AM05 run on TiS2 in P-3m1, +2.4% uniaxial strain along [1-100] finished: mean Fermi velocity = 3.220 10⁵ m/s
PBE run on NbN in Fm-3m, No. 225 finished: mean Fermi velocity = 8.258 10⁵ m/s